r²SCAN predicts that bcc Ta Σ3 (112)[1-10] symmetric tilt grain boundary containing Cu solute (substituted for Ta where the boundary is most open, one solute atom per 0.80 nm² of grain boundary) (remark: this method missed its lab check) has an energy change on moving the solute from a substitutional site in bulk Ta to the segregation site of -0.04 eV.